Computed values

| Crystal | System | Theory | Result |
|---|---|---|---|
| gaseous InF3(OMe2) | name: (dimethyl ether)trifluoroindium | ωB97X-D3(BJ) | centre-to-ligand In–F distance 1.942 Å; interatomic distance d(In-O) 2.206 Å; smallest F–In–F bond angle 116 degrees; maximum F-In-F angle 123 degrees; smallest F–In–O bond angle 94 degrees; largest F–In–O bond angle 99 degrees |
| gaseous InF2Cl | - | PBE0-D3(BJ) | central-atom-to-ligand In-F distance 1.923 Å; central-atom-to-ligand In-Cl distance 2.278 Å; IAO partial charge of the central In atom 1.50 e; q_Bader(In), central atom 1.92 e |
| vapor-phase SiCl2 insertion into a bond of InF3 producing In(SiCl2F)F2 | - | ωB97X-D3(BJ) | distance in the product between the formerly bonded In and F atoms 3.40 Å; residual In···F Mayer bond order in the product after cleavage of that bond 0.00; newly formed In–Si bond distance in the product 2.51 Å; MBO(In–Si) for the new bond in the product 0.90; newly formed Si–F bond distance in the product 1.59 Å; MBO(Si–F) for the new bond in the product 1.18 |
| the transition state of the gas-phase abstraction InF3 + H → InF2 + HF | doublet path | ωB97X-D3(BJ) | In···F separation in the bond undergoing cleavage 2.02 Å; In-F Mayer bond order (breaking bond) 0.65; forming H–F bond length 1.65 Å; Mayer bond order of the incipient H···F bond 0.20 |
| gaseous InF2(NH2)⁺ | doublet, cation of: amidodifluoroindium | ωB97X-D3(BJ) | centre-to-ligand In–F distance 1.879 Å; interatomic distance d(In-N) 2.228 Å; ∠F–In–F 155 degrees; smallest F–In–N bond angle 102 degrees; largest F–In–N bond angle 103 degrees |
| gaseous InFCl2 | - | PBE0-D3(BJ) | central-atom-to-ligand In-F distance 1.927 Å; central-atom-to-ligand In-Cl distance 2.287 Å; IAO partial charge of the central In atom 1.26 e; q_Bader(In), central atom 1.77 e |
| gaseous InF | name: indium monofluoride | ωB97X-D3(BJ) | interatomic distance d(In-F) 1.996 Å |
| gaseous InFBr⁻ | singlet, anion of: bromofluoroindium | ωB97X-D3(BJ) | interatomic distance d(In-F) 2.065 Å; interatomic distance d(In-Br) 2.713 Å; Br–In–F interatomic angle 97 degrees |
| post-reaction complex of the silylation InF3 + SiH4 → In(SiH3)F2 + HF in the gas phase | spin multiplicity 1 | ωB97X-D3(BJ) | r(In–F) of the scissile bond 2.34 Å; MBO of the In–F bond that breaks in the reaction 0.27; r(H–Si) of the scissile bond 4.15 Å; MBO of the H–Si bond that breaks in the reaction 0.00; In-Si bond distance (bond that forms during the reaction) 2.51 Å; In-Si Mayer bond order (bond formed by the reaction) 0.96 |
| the product complex of the gas-phase ligand exchange InF3 + Si2H6 → InHF2 + SiH3SiH2F | singlet | ωB97X-D3(BJ) | r(In–F) of the scissile bond 2.29 Å; MBO of the In–F bond that breaks in the reaction 0.19; r(Si–H) of the scissile bond 4.59 Å; MBO of the Si–H bond that breaks in the reaction 0.00; In-H bond distance (bond that forms during the reaction) 1.68 Å; In-H Mayer bond order (bond formed by the reaction) 0.97 |
| gaseous InFCl⁻ | singlet, anion of: chlorofluoroindium | ωB97X-D3(BJ) | interatomic distance d(In-F) 2.068 Å; interatomic distance d(In-Cl) 2.560 Å; Cl–In–F interatomic angle 97 degrees |
| the product complex of the gas-phase ligand exchange InF3 + BH3 → InHF2 + BH2F | singlet | ωB97X-D3(BJ) | r(In–F) of the scissile bond 2.14 Å; MBO of the In–F bond that breaks in the reaction 0.35; r(B–H) of the scissile bond 3.92 Å; MBO of the B–H bond that breaks in the reaction 0.00; In-H bond distance (bond that forms during the reaction) 1.67 Å; In-H Mayer bond order (bond formed by the reaction) 0.97 |
| gaseous InF⁻ | doublet, anion of: indium monofluoride | ωB97X-D3(BJ) | interatomic distance d(In-F) 2.072 Å |
| gaseous InF2⁻ | singlet, anion of: indium difluoride | ωB97X-D3(BJ) | centre-to-ligand In–F distance 2.080 Å; ∠F–In–F 97 degrees |
| post-reaction complex of the gas-phase protolysis InF3 + HI → InF2I + HF | spin multiplicity 1 | ωB97X-D3(BJ) | r(In–F) of the scissile bond 2.32 Å; MBO of the In–F bond that breaks in the reaction 0.28; r(H–I) of the scissile bond 4.23 Å; MBO of the H–I bond that breaks in the reaction 0.00; In-I bond distance (bond that forms during the reaction) 2.56 Å; In-I Mayer bond order (bond formed by the reaction) 1.16 |
| prereaction complex for gas-phase formation of In(HCOO)F2 and HF from InF3 and HCOOH by protonolysis | spin multiplicity 1 | ωB97X-D3(BJ) | r(In–F) of the scissile bond 2.02 Å; MBO of the In–F bond that breaks in the reaction 0.60; r(H–O) of the scissile bond 1.03 Å; MBO of the H–O bond that breaks in the reaction 0.81; In-O bond distance (bond that forms during the reaction) 2.17 Å; In-O Mayer bond order (bond formed by the reaction) 0.41 |
| gaseous InF2 | name: indium difluoride | ωB97X-D3(BJ) | centre-to-ligand In–F distance 1.958 Å; ∠F–In–F 116 degrees |
| gaseous InF3(PH3) | - | PBE0-D3(BJ) | central-atom-to-ligand In-F distance 1.946 Å; central-atom-to-ligand In-P distance 2.682 Å; IAO partial charge of the central In atom 1.51 e; q_Bader(In), central atom 1.97 e |